Simulation summary

At the HSE06 level, a substitutional Mn impurity (Mn_{Ge}) in diamond-cubic germanium (Fd-3m, cubic) (with the pure elements as reservoirs) (remark: an unsure finite-size correction; not converged with the cell's size; a hybrid suits this metal reservoir poorly; not checked against measurements) shows an E_form at the VBM (q = 0) of 1.09 eV. At the optB88-vdW//rev-vdW-DF2 level, SiCl2/IrSi(011), Si-terminated, axes b < a < c (remark: the same calculation in rev-vdW-DF2 missed its lab check on binding energies; some starts fell apart, so it may be short-lived) shows an adsorption free energy in the harmonic approximation at 200 °C and 10 Pa of -1.63 eV, an adsorption free energy in the harmonic approximation at 300 °C and 10 Pa of -1.37 eV and an adsorption free energy in the harmonic approximation at 400 °C and 10 Pa of -1.11 eV. According to r²SCAN, an O atom (bonded to 1 In, 2 Ga and 1 Zn; 3.16 Å from the defect) at interstitial H (charge -1; as a hydroxyl; nearest metals Ga at 2.3 Å, In at 2.6 Å, In at 2.7 Å, Ga at 2.7 Å and In at 2.9 Å) in amorphous In-Ga-Zn-O (In:Ga:Zn = 2:2:1) (remark: not checked against measurements; a learned potential made the glass; the structure isn't a minimum in HSE06; metals trap two of the electrons, and in HSE06 such forms are almost never as stable as charge +1; without the cell's charged background, about 0.2 eV higher per unit of positive charge; with the core hole its sign may differ) has an O 1s binding energy shift in the initial-state approximation, relative to the O mean in the pristine film of 0.35 eV and an initial-state ΔBE(O 1s) vs. the same atom without the defect of 0.14 eV. According to ωB97X-D3(BJ), the reactant complex of the gas-phase oxidative addition Ru(CH3)Cp(CO) + NH3 → RuH(CH3)(NH2)Cp(CO) (singlet) has a N–H distance (bond broken in the reaction) of 1.02 angstrom, a nitrogen-hydrogen bond order from Mayer analysis for the bond that the reaction breaks of 0.96, a Ru–N distance (bond formed in the reaction) of 2.15 angstrom, a Mayer bond index of the Ru-N bond that the reaction creates of 0.44, a Ru–H distance (bond formed in the reaction) of 2.66 angstrom and a Mayer bond index of the Ru-H bond that the reaction creates of 0.02. At the r2SCAN+rVV10//rev-vdW-DF2 level, the reaction AlClF2* → AlClF* + F* on Al/Ir-terminated IrAl(110) (remark: this method puts whole depositions too far uphill) shows a surface reaction energy ΔE, each adsorbate in its own cell of 0.76 eV. At the PBE0-D3(BJ)//ωB97X-D3(BJ) level, GaH2⁻ formation from gaseous GaH2(AsH3) by electron-induced dipolar dissociation with loss of AsH3⁺ (remark: not checked against measurements) shows a thermochemical reaction threshold ΔE(0 K) of 9.00 eV. At the RPBE//rev-vdW-DF2 level, the (110) surface of Mo3Al (Pm-3n) (outer planes as cut: Mo2/Mo2/Mo2/Al2 at depths of 0.0/0.9/1.8/2.6 Å) (remark: not checked against measurements) shows a surface energy γ (at mid-range chemical potentials) of 3.14 J/m2. At the optB88-vdW//rev-vdW-DF2 level, H2 on the Ni/Si-terminated (111) surface of NiSi at an initial H coverage of 5.2 atoms nm⁻² (1.16 nm² cell) (remark: the same calculation in rev-vdW-DF2 missed its lab check on clean surfaces; the search may have missed a lower arrangement of the layer) shows an adsorption energy E_ads (negative = bound) of -0.02 eV. At the r2SCAN+rVV10 level, a top Al atom (originally bonded to 3 O) carrying 3 acnac (the surface has 3 H on its O atoms; acnac = 4-iminopent-2-en-2-olate) on clean surface of amorphous Al2O3 (1.11 nm² cell) (remark: a state may be metastable; crowded by its periodic images; one patch of a glass that a learned potential made) shows a QTAIM charge of the Al atom of 2.59 e, a sum of the Bader charges of the ligands of -2.60 e, a Δz(Al), outward positive of 1.92 angstrom, a shortest bond length between the Al atom and the surface of 1.89 angstrom and a number of remaining Al–surface bonds of 1. According to ωB97M-V/SMD//B3LYP-D4, the reaction of water with Si(OH)3–CH2SiH3 (model compound for SiC or SiCO) that cleaves the Si–C linkage in aqueous solution (no further explicit waters, etchant at 1 mol/L, an alternative to the lowest path found, dissociative path) (remark: this method missed its lab check) has a largest free energy barrier at 25 °C measured from the reactants or any preceding minimum of 218.9 kJ mol⁻¹. At the transition-state theory on optB88-vdW//r2SCAN+rVV10 level, (cyclopentadienyl)tris(dimethylamido)hafnium adsorbed on a full inhibitor layer of (dimethylamino)trimethylsilane (bound by SiMe3(NMe2) + H* → SiC3H9* + C2H7N; 2.5 per nm²) on non-crystalline HfO2 with 6.7 surface OH groups per square nanometer (1.19 nm² cell) (remark: not checked against measurements; one patch of a glass that a learned potential made; with estimated vibrations) shows an Arrhenius activation energy of molecular desorption at 250 °C of 1.03 eV, a log10 of the first-order rate constant for molecular desorption in s⁻¹ at 150 °C of 6.8, a log10 of the first-order rate constant for molecular desorption in s⁻¹ at 250 °C of 9.2 and a log10 of the first-order rate constant for molecular desorption in s⁻¹ at 350 °C of 10.7. At the HSE06 level, Ba5Pb3 (I4/mcm) (r2SCAN structure) (remark: the structure isn't fully relaxed; its Fermi surface is small, so slight doping could change this greatly) shows a ρ₀λ product along a (constant mean free path approximation) of 179 ×10⁻¹⁶ Ω m², a product of bulk resistivity and electron mean free path for current along c, with constant mean free path of 384 ×10⁻¹⁶ Ω m² and a ρ_0λ from the directionally averaged conductivity in the constant-mean-free-path approximation of 217 ×10⁻¹⁶ Ω m².